Relaxed structures from a DFT study of Cd on Zn's site at the perfect basal screw dislocation in ZnO (P63mc)

They can include metastable forms and reference structures, such as a clean host or a free molecule. Learned potentials proposed many of the starting structures, and made any amorphous part.

The defect in the dipole's cell (CdO288Zn287, charge -2), relaxed in r2SCAN:
576
Lattice="16.8602 -15.5683 1.6174 16.7856 15.5684 -1.618 0 0 12.941" pbc="T T T"
O 23.574 7.457 -0.672
Zn 10.484 8.088 -0.656
O 12.349 7.469 -0.469
Zn 21.718 8.1 -0.48
O 21.719 10.078 -0.467
Zn 12.361 10.668 -0.482
O 21.71 4.888 -0.385
Zn 12.359 5.494 -0.398
O 17.968 7.483 -0.386
Zn 16.098 8.099 -0.381
O 16.101 10.074 -0.386
Zn 17.969 10.7 -0.38
O 16.105 4.88 -0.305
Zn 17.97 5.509 -0.3
O 17.966 12.674 -0.3
Zn 16.095 13.292 -0.295
O 12.339 2.276 -0.186
Zn 21.691 2.917 -0.219
O 17.959 2.288 -0.136
Zn 16.093 2.908 -0.129
O 16.13 -0.304 0.124
O 21.712 -0.313 0.145
Zn 17.997 0.32 0.112
Zn 12.382 0.315 0.193
O 3.933 2.287 0.211
Zn 30.108 2.902 0.206
Zn 16.128 -2.277 0.294
Zn 23.554 0.343 0.25
O 12.387 -2.908 0.382
Zn 21.739 -2.284 0.373
O 10.539 -0.305 0.413
O 26.31 2.217 0.423
Zn 7.715 2.862 0.461
Zn 23.613 -4.888 0.632
O 23.593 -2.917 0.563
Zn 10.53 -2.269 0.584
O 7.714 4.84 0.586
Zn 26.362 5.488 0.625
O 10.528 -5.5 0.682
O 27.348 -5.5 0.938
Zn 24.511 8.097 0.945
Zn 6.794 -4.857 0.968
O 6.789 -2.878 1.011
Zn 27.363 -2.324 0.999
O 24.531 4.839 1.035
Zn 9.549 5.473 1.004
O 9.545 7.453 0.962
O 27.421 -0.376 1.053
O 20.772 7.485 1.137
Zn 13.294 8.084 1.149
O 13.301 10.057 1.136
O 29.226 -2.931 1.237
Zn 4.927 -2.272 1.226
Zn 24.527 2.86 1.155
O 13.302 4.874 1.219
Zn 20.775 5.512 1.235
O 15.163 7.473 1.236
Zn 18.906 8.105 1.232
O 18.908 10.08 1.237
Zn 15.162 10.694 1.233
Zn 20.777 10.699 1.151
Zn 6.783 0.352 1.29
O 9.488 2.242 1.253
O 18.909 4.886 1.316
Zn 15.167 5.499 1.314
O 15.16 12.669 1.322
Zn 18.904 13.295 1.319
O 4.939 -0.299 1.436
Zn 29.217 0.309 1.407
O 20.76 2.282 1.408
Zn 13.286 2.906 1.434
O 32.967 -0.304 1.496
Zn 1.187 0.322 1.499
O 15.152 2.285 1.488
Zn 18.899 2.914 1.48
O 18.933 -0.304 1.733
Zn 15.191 0.316 1.741
O 15.19 -13.282 1.758
Zn 18.935 -12.653 1.759
O 13.331 -0.309 1.815
Zn 20.797 0.326 1.769
O 29.149 2.268 1.825
Zn 4.879 2.915 1.831
O 18.945 -10.68 1.922
Zn 15.203 -10.067 1.929
O 15.193 -2.9 1.913
Zn 18.936 -2.276 1.91
O 24.449 -0.345 1.891
O 13.339 -10.698 2.03
Zn 20.812 -10.061 2.003
O 15.198 -8.092 2.004
Zn 18.942 -7.466 2.005
O 18.942 -5.49 1.997
Zn 15.198 -4.873 2.004
O 20.802 -2.9 1.999
Zn 13.324 -2.279 1.998
Zn 9.549 0.33 2.02
Zn 27.313 2.946 2.017
O 20.808 -8.087 2.1
Zn 13.33 -7.471 2.09
O 13.333 -5.497 2.102
Zn 20.813 -4.877 2.076
O 6.709 2.251 2.052
O 9.574 -2.893 2.205
Zn 24.534 -2.295 2.181
O 27.333 4.898 2.239
Zn 6.762 5.474 2.207
O 9.579 -8.104 2.278
Zn 24.554 -7.478 2.29
O 24.559 -5.495 2.26
Zn 9.587 -4.869 2.297
O 7.731 -5.493 2.585
Zn 26.41 -4.854 2.558
O 26.395 -2.864 2.649
Zn 7.743 -2.251 2.636
O 10.505 4.853 2.621
Zn 23.584 5.485 2.648
O 23.574 7.464 2.561
Zn 10.485 8.09 2.577
O 3.985 -2.893 2.84
Cd 26.343 0.335 2.844
O 23.55 2.249 2.816
Zn 12.358 5.494 2.837
O 12.349 7.469 2.767
O 17.968 7.482 2.849
Zn 21.718 8.102 2.755
O 16.102 10.074 2.848
O 21.718 10.08 2.768
Zn 12.36 10.676 2.754
Zn 30.149 -2.28 2.856
O 7.792 -0.278 2.866
Zn 10.482 2.892 2.871
O 16.106 4.88 2.931
O 21.716 4.885 2.85
Zn 17.971 5.508 2.934
Zn 16.099 8.1 2.853
Zn 17.97 10.7 2.855
O 17.966 12.675 2.935
Zn 16.095 13.293 2.942
O 30.152 -0.307 3.039
O 12.338 2.275 3.049
Zn 21.709 2.913 3.021
O 2.13 -0.301 3.113
Zn 3.993 0.335 3.06
Zn 32.018 0.316 3.111
O 17.96 2.288 3.098
Zn 16.094 2.908 3.106
O 17.996 -13.28 3.375
Zn 16.131 -12.657 3.375
O 16.133 -0.303 3.361
O 21.716 -0.308 3.408
Zn 12.382 0.315 3.428
Zn 17.999 0.321 3.351
O 3.932 2.286 3.445
Zn 30.107 2.908 3.437
O 16.141 -10.686 3.548
Zn 18.007 -10.059 3.539
O 17.998 -2.895 3.53
Zn 16.129 -2.275 3.529
Zn 23.552 0.34 3.519
O 21.753 -10.681 3.62
Zn 12.407 -10.056 3.646
O 18.004 -8.085 3.623
Zn 16.134 -7.467 3.621
O 16.137 -5.492 3.623
Zn 18.005 -4.87 3.613
O 12.386 -2.909 3.617
Zn 21.739 -2.281 3.617
O 10.539 -0.306 3.648
O 12.392 -8.084 3.711
Zn 21.755 -7.474 3.714
O 21.754 -5.496 3.696
Zn 12.389 -4.883 3.718
O 26.335 2.412 3.689
Zn 7.714 2.862 3.695
O 23.603 -2.888 3.831
Zn 10.53 -2.27 3.819
O 7.713 4.84 3.82
O 23.613 -8.113 3.907
Zn 10.521 -7.483 3.902
O 10.527 -5.502 3.917
Zn 23.615 -4.867 3.881
Zn 26.373 5.469 3.874
O 27.351 -5.499 4.168
Zn 6.795 -4.858 4.205
O 6.789 -2.879 4.247
Zn 9.548 5.472 4.238
O 9.545 7.452 4.195
Zn 24.516 8.089 4.182
Zn 27.372 -2.285 4.294
O 24.523 4.876 4.278
Zn 24.531 2.897 4.416
O 20.773 7.485 4.371
Zn 13.293 8.088 4.385
O 13.3 10.061 4.372
Zn 20.777 10.7 4.386
O 29.228 -2.922 4.476
Zn 4.927 -2.273 4.46
Zn 6.782 0.351 4.524
O 9.487 2.242 4.487
O 13.302 4.873 4.453
Zn 15.167 5.5 4.547
Zn 20.777 5.511 4.467
O 15.163 7.475 4.47
Zn 18.906 8.104 4.467
O 18.909 10.08 4.471
Zn 15.163 10.692 4.468
O 27.452 -0.341 4.606
O 20.758 2.29 4.642
O 18.91 4.89 4.551
O 15.166 12.665 4.559
Zn 18.904 13.296 4.554
O 4.939 -0.299 4.67
O 32.965 -0.302 4.726
Zn 1.186 0.323 4.732
Zn 29.268 0.326 4.699
O 15.151 2.285 4.722
Zn 13.285 2.905 4.668
Zn 18.898 2.918 4.714
O 15.188 -13.283 4.991
Zn 18.934 -12.652 4.992
O 13.33 -0.31 5.05
O 18.936 -0.301 4.974
Zn 15.19 0.316 4.976
Zn 20.795 0.339 5.023
O 15.193 -2.899 5.148
Zn 18.935 -2.274 5.147
O 29.187 2.285 5.074
Zn 4.878 2.914 5.065
O 18.945 -10.679 5.156
Zn 15.204 -10.064 5.165
Zn 20.812 -10.058 5.237
O 15.199 -8.09 5.24
Zn 18.943 -7.465 5.24
O 18.943 -5.49 5.232
Zn 15.198 -4.872 5.239
O 20.8 -2.897 5.239
Zn 13.323 -2.281 5.233
O 24.635 -0.266 5.165
O 13.339 -10.691 5.264
O 20.81 -8.084 5.334
Zn 13.332 -7.468 5.33
O 13.333 -5.494 5.339
Zn 20.813 -4.874 5.314
Zn 9.548 0.33 5.255
O 6.708 2.25 5.286
Zn 27.342 2.926 5.304
O 9.573 -2.894 5.44
Zn 24.571 -2.243 5.43
Zn 6.761 5.471 5.442
O 9.583 -8.112 5.518
Zn 24.551 -7.485 5.525
O 24.555 -5.506 5.496
Zn 9.587 -4.871 5.533
O 27.337 4.89 5.503
O 7.732 -5.497 5.821
Zn 26.407 -4.88 5.795
O 23.573 7.471 5.802
Zn 10.486 8.08 5.813
O 26.389 -2.907 5.889
Zn 7.743 -2.251 5.871
O 10.505 4.852 5.855
Zn 23.58 5.494 5.895
O 23.534 2.261 6.045
O 12.352 7.466 6.002
Zn 21.715 8.104 5.99
O 21.718 10.081 6.003
Zn 12.355 10.681 5.989
O 3.985 -2.892 6.075
Zn 30.156 -2.28 6.099
O 7.791 -0.278 6.1
Zn 26.385 0.341 6.127
Zn 10.482 2.891 6.106
O 21.713 4.893 6.089
Zn 12.359 5.492 6.072
O 17.968 7.483 6.084
Zn 16.099 8.099 6.088
O 16.103 10.073 6.085
Zn 17.97 10.699 6.091
O 16.105 4.882 6.165
Zn 17.97 5.509 6.168
O 17.969 12.673 6.171
Zn 16.098 13.291 6.18
O 2.129 -0.3 6.347
O 30.196 -0.315 6.312
Zn 3.993 0.334 6.294
O 12.338 2.275 6.283
O 17.958 2.29 6.332
Zn 16.091 2.91 6.34
Zn 21.701 2.921 6.259
Zn 32.047 0.32 6.36
O 17.997 -13.279 6.609
Zn 16.131 -12.657 6.607
O 16.131 -0.304 6.597
O 21.764 -0.299 6.633
Zn 17.996 0.324 6.588
Zn 12.38 0.314 6.662
Zn 23.61 0.353 6.75
O 3.932 2.285 6.68
Zn 30.13 2.911 6.691
O 16.142 -10.685 6.782
Zn 18.008 -10.059 6.773
Zn 18.005 -4.87 6.849
O 17.996 -2.895 6.766
Zn 16.127 -2.276 6.765
Zn 21.749 -2.274 6.849
O 21.751 -10.682 6.854
Zn 12.409 -10.062 6.886
O 12.393 -8.088 6.948
O 18.004 -8.085 6.858
Zn 16.135 -7.467 6.857
Zn 21.757 -7.471 6.95
O 16.137 -5.492 6.858
O 21.758 -5.493 6.931
O 12.386 -2.909 6.853
O 10.537 -0.306 6.882
O 26.319 2.244 6.89
Zn 7.714 2.859 6.929
Zn 12.389 -4.882 6.956
O 23.612 -8.118 7.143
Zn 10.523 -7.482 7.136
Zn 23.619 -4.856 7.11
O 23.612 -2.876 7.053
Zn 10.529 -2.27 7.054
O 7.713 4.836 7.055
Zn 26.37 5.489 7.115
O 10.527 -5.502 7.153
O 27.354 -5.512 7.405
Zn 6.796 -4.859 7.439
O 9.543 7.447 7.431
Zn 24.514 8.099 7.421
O 6.79 -2.879 7.482
Zn 27.357 -2.272 7.503
O 24.534 4.85 7.511
Zn 9.547 5.468 7.473
Zn 24.538 2.871 7.638
O 20.772 7.489 7.607
Zn 13.292 8.09 7.619
O 13.298 10.063 7.604
Zn 20.778 10.699 7.622
O 29.214 -2.915 7.709
Zn 4.928 -2.273 7.696
O 27.38 -0.315 7.716
O 9.488 2.241 7.723
O 13.302 4.871 7.688
Zn 20.772 5.515 7.705
O 15.162 7.475 7.706
Zn 18.905 8.105 7.703
O 18.909 10.08 7.708
Zn 15.162 10.691 7.703
Zn 6.783 0.35 7.759
O 18.907 4.89 7.787
Zn 15.166 5.501 7.783
O 15.16 12.665 7.793
Zn 18.906 13.295 7.79
O 4.94 -0.299 7.904
Zn 29.22 0.313 7.916
O 20.752 2.286 7.874
Zn 13.284 2.904 7.903
Zn 18.894 2.917 7.949
O 32.98 -0.307 7.975
Zn 1.196 0.323 7.972
O 15.15 2.285 7.957
O 15.206 -13.281 8.233
Zn 18.934 -12.652 8.227
O 18.946 -0.301 8.202
Zn 15.187 0.317 8.21
Zn 20.81 0.334 8.24
O 13.328 -0.31 8.284
O 29.168 2.275 8.3
Zn 4.878 2.913 8.299
O 18.945 -10.68 8.391
Zn 15.21 -10.063 8.403
O 15.191 -2.901 8.383
Zn 18.938 -2.274 8.38
O 24.618 -0.275 8.414
O 13.346 -10.689 8.506
Zn 20.812 -10.059 8.471
O 15.2 -8.089 8.476
Zn 18.943 -7.465 8.475
O 18.945 -5.49 8.466
Zn 15.197 -4.874 8.474
Zn 20.814 -4.873 8.547
O 20.804 -2.896 8.467
Zn 13.322 -2.28 8.468
Zn 9.549 0.329 8.49
O 6.709 2.25 8.523
Zn 27.314 2.894 8.505
O 20.809 -8.085 8.567
Zn 13.331 -7.473 8.568
O 13.332 -5.499 8.576
O 24.555 -5.505 8.726
O 9.574 -2.893 8.676
Zn 24.568 -2.25 8.666
O 27.329 4.856 8.726
Zn 6.761 5.468 8.676
O 9.581 -8.102 8.757
Zn 24.551 -7.484 8.758
Zn 9.588 -4.869 8.768
Zn 26.409 -4.878 9.023
O 23.574 7.461 9.035
Zn 10.486 8.077 9.045
O 7.732 -5.491 9.058
O 26.391 -2.904 9.109
Zn 7.743 -2.252 9.106
O 10.505 4.852 9.092
Zn 23.581 5.482 9.123
O 12.352 7.464 9.235
Zn 21.718 8.101 9.226
O 21.719 10.079 9.239
Zn 12.354 10.68 9.223
O 3.987 -2.893 9.312
Zn 30.15 -2.282 9.33
O 7.792 -0.279 9.336
Zn 26.365 0.332 9.306
O 23.528 2.255 9.271
Zn 10.482 2.89 9.341
O 21.712 4.891 9.322
Zn 12.36 5.49 9.306
O 17.968 7.483 9.319
Zn 16.098 8.099 9.324
O 16.103 10.073 9.319
Zn 17.97 10.699 9.326
O 16.103 4.881 9.4
Zn 17.968 5.51 9.404
O 17.968 12.673 9.405
Zn 16.098 13.291 9.411
O 30.171 -0.314 9.525
Zn 3.998 0.335 9.531
O 12.338 2.275 9.52
Zn 21.696 2.919 9.489
O 2.137 -0.301 9.586
Zn 32.027 0.316 9.589
O 17.955 2.289 9.566
Zn 16.089 2.91 9.575
O 18.004 -13.279 9.848
O 16.13 -0.305 9.828
Zn 17.994 0.322 9.812
Zn 16.139 -12.656 9.853
O 21.752 -0.303 9.865
Zn 12.381 0.315 9.899
O 3.935 2.286 9.917
Zn 30.112 2.901 9.92
O 16.144 -10.685 10.022
Zn 18.01 -10.059 10.01
O 17.996 -2.897 9.997
Zn 16.127 -2.277 9.999
Zn 23.596 0.349 9.986
O 21.751 -10.683 10.088
Zn 12.398 -10.073 10.122
O 18.005 -8.085 10.093
Zn 16.136 -7.468 10.094
O 16.136 -5.493 10.093
Zn 18.005 -4.871 10.082
O 12.386 -2.909 10.089
Zn 21.745 -2.277 10.083
O 10.538 -0.305 10.118
O 26.308 2.236 10.113
O 12.388 -8.098 10.184
Zn 21.756 -7.475 10.183
O 21.755 -5.497 10.164
Zn 12.39 -4.881 10.191
Zn 7.714 2.862 10.166
Zn 23.617 -4.864 10.342
O 23.606 -2.885 10.284
Zn 10.529 -2.269 10.289
O 7.713 4.84 10.292
Zn 26.37 5.474 10.342
O 23.611 -8.121 10.375
Zn 10.524 -7.477 10.375
O 10.528 -5.5 10.39
O 27.354 -5.515 10.635
Zn 6.795 -4.856 10.677
O 6.79 -2.878 10.719
Zn 27.353 -2.282 10.728
O 24.532 4.844 10.743
Zn 9.55 5.47 10.71
O 9.547 7.45 10.668
Zn 24.515 8.091 10.654
O 20.772 7.487 10.842
O 13.299 10.058 10.836
O 29.211 -2.917 10.944
Zn 4.928 -2.272 10.932
O 27.371 -0.32 10.882
Zn 24.53 2.866 10.863
O 13.302 4.873 10.925
Zn 20.772 5.513 10.939
O 15.163 7.474 10.942
Zn 13.293 8.085 10.852
Zn 18.905 8.105 10.938
O 18.908 10.08 10.943
Zn 15.162 10.69 10.937
Zn 20.777 10.699 10.857
Zn 6.784 0.352 10.995
O 9.488 2.243 10.959
O 18.906 4.889 11.021
Zn 15.167 5.5 11.019
O 15.164 12.663 11.026
Zn 18.904 13.296 11.025
O 4.941 -0.299 11.143
Zn 29.206 0.304 11.142
O 20.748 2.287 11.107
Zn 13.285 2.905 11.139
O 32.977 -0.306 11.2
Zn 1.193 0.323 11.203
O 15.152 2.285 11.193
Zn 18.889 2.917 11.183
O 18.928 -0.305 11.433
Zn 15.191 0.316 11.445
O 15.193 -13.284 11.466
Zn 18.938 -12.652 11.466
O 13.33 -0.309 11.52
Zn 20.788 0.333 11.464
O 29.156 2.267 11.535
Zn 4.88 2.915 11.537
O 18.946 -10.679 11.628
Zn 15.202 -10.067 11.637
O 15.192 -2.901 11.619
Zn 18.934 -2.277 11.613
O 24.606 -0.285 11.64
O 13.338 -10.697 11.74
Zn 20.813 -10.061 11.707
O 15.197 -8.092 11.711
Zn 18.943 -7.467 11.71
O 18.941 -5.492 11.701
Zn 15.197 -4.875 11.71
O 20.797 -2.904 11.697
Zn 13.324 -2.278 11.703
Zn 9.55 0.331 11.726
Zn 27.3 2.882 11.737
O 20.809 -8.087 11.801
Zn 13.328 -7.476 11.802
O 13.332 -5.502 11.81
Zn 20.812 -4.879 11.781
O 6.71 2.251 11.758
O 9.573 -2.891 11.911
Zn 24.559 -2.26 11.899
Zn 6.763 5.473 11.914
O 9.582 -8.115 11.99
Zn 24.551 -7.496 11.991
O 24.552 -5.519 11.956
Zn 9.586 -4.867 12.003
O 27.323 4.846 11.959
O 7.733 -5.497 12.293
Zn 26.404 -4.892 12.252
O 26.382 -2.92 12.328
Zn 7.743 -2.249 12.342
O 10.505 4.853 12.328
Zn 23.58 5.478 12.356
O 3.985 -2.893 12.547
Zn 26.359 0.316 12.489
O 23.524 2.254 12.501
Zn 30.153 -2.284 12.563
O 7.793 -0.277 12.572
Zn 10.483 2.892 12.578
O 30.185 -0.316 12.738
O 2.131 -0.3 12.821
Zn 3.994 0.336 12.767
Zn 32.035 0.319 12.816
O 17.999 -13.279 13.082
Zn 16.133 -12.657 13.083
Zn 18.008 -10.06 13.245
O 17.997 -2.897 13.235
O 16.142 -10.686 13.254
O 21.753 -10.68 13.325
O 18.004 -8.086 13.329
Zn 16.135 -7.468 13.327
O 16.136 -5.494 13.328
Zn 18.005 -4.872 13.318
Zn 12.391 -10.077 13.356
O 12.386 -8.102 13.418
Zn 21.754 -7.482 13.42
O 21.747 -5.505 13.401
Zn 12.39 -4.88 13.424
O 23.613 -8.114 13.617
Zn 10.523 -7.476 13.605
